First-principles data

We ran DFT-r2SCAN on O_i defect in amorphous In-Ga-Zn oxide, cation ratio In:Ga:Zn = 2:1:1 (EF = Ec, μ = ½E(O2), O_a–O_b peroxo species when q = 0, r(O_a–Ga) = 2.01 Å, r(O_a–In) = 2.18 Å, r(O_b–In) = 2.20, 2.21, 2.60 Å) (remark: a learned potential made the glass; not checked against measurements, and a related check on crystals missed; a single hole may be bound too weakly; one site in one model) and found that its formation energy of the defect in the -1 charge state is 0.40 eV.
We ran harmonic transition-state theory on r²SCAN+rVV10//rev-vdW-DF2 on splitting of Al(C2H5)I2* into AlI2* + C2H5* on the mixed aluminum/scandium-terminated Al3Sc(111) surface (remark: the same calculation in rev-vdW-DF2 missed its lab check on barriers) and found that its log10 of the forward rate constant in s⁻¹ at 200 °C is 0.8, its log10 of the forward rate constant in s⁻¹ at 300 °C is 2.8, its log10 of the forward rate constant in s⁻¹ at 400 °C is 4.2, its common logarithm of the rate constant of the back reaction in s⁻¹ per site, at 300 °C and unit coverages is 6.9 and its log₁₀ of the surface reaction probability per collision from the gas phase at 300 °C is 0.0.
When the post-reaction complex of the gas-phase protolysis Rh(CH2CHCH2)3 + HCl → Rh(CH2CHCH2)2Cl + CH3CHCH2 (multiplicity: singlet) is calculated with ωB97X-D3(BJ), the Rh–C distance (bond broken in the reaction) is 2.26 Å, the Rh-C MBO (bond broken on reaction) is 0.89, the H–Cl distance (bond broken in the reaction) is 3.95 Å, the H-Cl MBO (bond broken on reaction) is 0.00, the Rh–Cl distance (bond formed in the reaction) is 2.40 Å and the rhodium-chlorine bond order from Mayer analysis for the bond that the reaction forms is 0.75.
We ran DFT-r2SCAN on the Sn_{Si}–C_{i} pair in diamond cubic Si (Cs-symmetric defect, net charge +1) and found that its mean bond length d_C–Si from the defect C to its 3 nearest Si atoms (64-atom host supercell, 1×1×1 k-mesh) is 1.805 Å and its total magnetic moment (spin contribution) is 1 Bohr magnetons.
We ran scalar-relativistic PBE0 on an isolated neutral K–Rh atom pair (head-on approach along the lowest potential curve found, at the stated c.m. energy) (remark: not checked against measurements) and found that its distance of closest approach r0 at E = 1000 eV is 0.575 Å and its distance of closest approach r0 at E = 3000 eV is 0.3927 Å.
When the elementary step CH2CH(CH)O* + O* → CH2CH(C)O* + OH* on Mo(111) is calculated with harmonic transition-state theory on RPBE//rev-vdW-DF2, the 200 °C forward rate constant per site at unit coverages, log10(k/s⁻¹) is 3.5, the 300 °C forward rate constant per site at unit coverages, log10(k/s⁻¹) is 5.2, the 400 °C forward rate constant per site at unit coverages, log10(k/s⁻¹) is 6.4 and the common logarithm of the rate constant of the back reaction in s⁻¹ per site, at 300 °C and unit coverages is 3.1.
When the gas-phase reaction Be(OEt)2 → Be(OH)(OEt) + C2H4 is calculated with r²SCAN-D4//PBE0-D3(BJ) (remark: not checked against measurements), the enthalpy of reaction at 298 K is 57.9 kJ/mol.
When the entrance-channel complex of the gas-phase Ru(C6H6) + Si(NH2)4 → RuH(NHSi(NH2)3)(C6H6) reaction (triplet; second reactant: a molecular model of an amino group; surface modeled: silicon nitride) is calculated with ωB97X-D3(BJ) (ωB97X-V for some structures), the S − ΣS(free reactants) at 298 K, 1 bar is -153.9 J/(mol K).
When an O atom (bonded to 1 In and 3 Zn; 3.13 Å from the defect) at an O vacancy (charge 0; the missing O was bonded to 1 In and 3 Zn; nearest metals In at 1.7 Å, Zn at 1.7 Å, Zn at 1.7 Å, Zn at 2.6 Å and Zn at 3.3 Å) in indium zinc oxide (amorphous, 1 In per 1 Zn) is calculated with LAK on r²SCAN geometries (remark: such values missed their lab check; a learned potential made the glass), the ¹⁷O quadrupolar coupling constant C_Q is -1.40 MHz.
We ran DFT-PBEsol on Li7Ge2 (Cmmm) (r2SCAN structure, axes c < a < b) and found that its Fermi velocity averaged over the Fermi surface is 5.91 ×10⁵ m/s.
We ran ωB97M-V/SMD//B3LYP-D4 on the eighth intermediate in the aqueous cleavage of the Si-N bond of Si(NH2)3-N(CH3)SiH3 (a cluster model of SiCN) by water (helped by H3PO4) (3 further explicit waters, etchant at 1 mol/L, associative path; at this point: adduct) and found that its Si-N WBO (bond to leaving group) is 0.45, its IAO net charge q(Si) of the central atom is 1.74 e, its IAO charge on the leaving N is -0.79 e and its Wiberg bond order of the new Si–O bond is 0.73.
When a Ga atom (neighbours O at 1.88, 1.91 and 1.96 Å; H at 1.67 and 1.77 Å; nearest metal Zn at 3.04 Å; 1.67 Å from the defect) at an O vacancy holding two H (charge 0; as two H on metals; the missing O was bonded to 3 In and 1 Ga; nearest metals Ga at 1.7 Å, In at 2.1 Å, In at 2.3 Å, In at 2.6 Å and Zn at 3.4 Å) in InGaZnO4 in the amorphous state is calculated with HSE06 on r²SCAN geometries (remark: such values missed their lab check; a learned potential made the glass), the ⁷¹Ga quadrupolar coupling constant C_Q is 20.1 MHz and the electric field gradient asymmetry parameter is 0.41.
When one triplet O2 molecule in normal-density SiO2 continuous random network generated by bond switching (one supercell's bottleneck, ring window of 7 Si + 7 O atoms, centered 2.36 Å from the nearest atom of the guest-free host, minimum contact distance d(O–O) = 2.48 Å) is calculated with r²SCAN+rVV10 (remark: the glass is a bond-switching model; the search can miss sites where the gas takes an electron or reacts), the jump length across the barrier is 6.7 Å, the maximum host-atom displacement between the endpoints of the migration step is 0.1 Å, the single-hop migration barrier from the shallower site (coarser settings) is 0.92 eV and the barrier height of that single hop above the lower of its two minima, at coarser numerical settings is 0.97 eV.
We ran RPBE on Rh2 cluster on Ru(0001) (best structure from the search, no reaction with the substrate) (remark: the same calculation in r2SCAN+rVV10 missed its lab check) and found that its cluster binding energy per atom vs. separated adatoms on the surface (positive = bound) is 0.11 eV, its adatom detachment energy (one atom, final state an isolated adatom) is 0.23 eV, its formation energy per atom relative to the bulk metal is 0.50 eV and its average binding energy per atom of the supported cluster, free-atom reference (positive = bound) is 4.49 eV.
When the gas-phase reaction LaCp2(OiPr) → LaCp2 + OiPr is calculated with PBE0-D3(BJ) (remark: not checked against measurements), the bond dissociation enthalpy (BDE) at 298 K is 454.7 kJ/mol and the reaction entropy at a temperature of 298 K and a pressure of 1 bar is 145 J/(mol K).
We ran DFT-r2SCAN on a Zn atom (bonded to 4 O; 3.77 Å from the defect) (the lower in shift of 2 such) at an O vacancy holding two H (charge 0; as two H on metals; the missing O was bonded to 2 Ga and 1 Zn; nearest metals Ga at 1.7 Å, Zn at 2.0 Å, Ga at 2.0 Å, Ga at 3.1 Å and In at 3.4 Å) in amorphous oxide with a metal composition of In:Ga:Zn = 1:3:2 (remark: not checked against measurements; a learned potential made the glass; with the core hole its sign may differ) and found that its Zn 1s binding energy shift without final-state effects, relative to the Zn average in the defect-free film is -0.15 eV and its Zn 1s binding energy shift in the initial-state approximation, relative to the same atom without the defect is 0.02 eV.
We ran CCSD(T)//ωB97X-D3(BJ) on the gas-phase electron-impact dissociative ionization e + InClBr2 → InBr2⁺ + Cl + 2e (remark: not checked against measurements) and found that its 0 K thermochemical limit for the reaction is 11.45 eV.
When the gas-phase dissociation SiCl3(StBu) → SiCl3 + StBu is calculated with PBE0-D3(BJ)//ωB97X-D3(BJ) (remark: not checked against measurements), the 0 K bond dissociation energy is 3.63 eV.
We ran LAK on r²SCAN geometries on an O atom (bonded to 2 In, 1 Ga and 1 Zn; to 1 In, 1 Ga and 1 Zn without the defect; 2.68 Å from the defect) at an O vacancy holding two H (charge 0; as two H on metals; the missing O was bonded to 3 In; nearest metals In at 2.1 Å, In at 2.1 Å, In at 2.1 Å, Ga at 3.2 Å and Zn at 3.7 Å) in amorphous oxide with a metal composition of In:Ga:Zn = 1:2:1 (remark: such values missed their lab check; a learned potential made the glass) and found that its ¹⁷O quadrupolar coupling constant C_Q is -1.29 MHz.
When EtI adsorbed on hydroxylated anatase TiO2(001), with 4.7 terminal OH per nm² (coverage 0.78 per nm², intact) is calculated with rev-vdW-DF2//r²SCAN+rVV10 (remark: not checked against measurements; the real surface's reconstruction is left out), the adsorption energy, negative when adsorption is favourable is -0.43 eV.
We ran ωB97M-V//r²SCAN+rVV10 on the reaction Sc(HCOO)2* + HCOOH(g) → Sc(HCOO)3* + H* (on O) at a top Sc atom (originally bonded to 5 O) on bare bixbyite Sc2O3(111) (1.67 nm² cell) (remark: not checked against measurements; a state may be metastable; the last uptake includes an O atom's return to its site) and found that its reaction energy ΔE for taking up the ligand is -1.70 eV.
We ran LAK + Boltzmann transport with a constant mean free path on NbIr3 (Pm-3m) (r2SCAN structure) (remark: the same calculation in r2SCAN missed its lab check) and found that its Hall carrier concentration nH at 295 K (from the magnitude of the mean RH) is 14.0 ×10²² cm⁻³ and its Hall mobility at 295 K divided by the mean free path in nm is 0.330 cm²/Vs.
We ran PBE0-D3(BJ) on r²SCAN+rVV10 geometries on the reaction Zr-O + H2O → Zr-OH + H-O of one molecule with one Zr-O bond in Zr2Al2O7 in the amorphous state (single 2.18 Å bond picked for low TS energy, attacked Zr 6-fold coordinated by O, leaving O 3-fold coordinated by Zr with its other bonds at 104° and 133° to this one) (remark: the same calculation in r2SCAN+rVV10 missed its lab check on reaction energies; a learned potential made the glass; other bonds change too; the search is unsure in glasses with a metal; the attacked bond doesn't fully break) and found that its overall reaction energy from the free gas molecule and guest-free glass to the product (negative if downhill) is -0.48 eV.
When a S_{O} center in B-Nb2O5 (C2/c, No. 15) (Wyckoff position 8f, coordinated by 2 Nb at 1.94 Å on average) is calculated with r²SCAN with HSE06 band edges, the zero-phonon transition energy for hole capture by the q = +4 defect is 2.09 eV, the reorganisation energy λ for hole capture by a centre of charge +4 is 1.32 eV, the average phonon energy for hole capture in charge state +4 is 71 meV, the classical energy barrier for hole capture by multiphonon emission at charge +4 is 0.11 eV and the full width at half maximum of the emission band at 300 K for hole capture at charge +4 is 0.77 eV.